Computed values

Calculations on KNaAmNbO5 (P4/nmm) with DFT (r2SCAN) yield a sizes of spin moments (with spin-orbit coupling, Am) of 5.36 μB.